Calculated properties

According to r2SCAN+rVV10, a surface Ru atom (bonded to H and 9 Ru, and to C of the adsorbate; level with the adsorbate-free surface's top heavy atom) beside reacted thiophene (rearranged) on bare Ru(0001) (coverage 0.99 per nm²) (remark: other products may be lower) has a bond length Ru-H of 1.93 Å, a shortest bond length Ru-Ru of 2.58 Å, a longest bond length Ru-Ru of 2.78 Å and a bond length Ru-C (to the adsorbate) of 2.16 Å.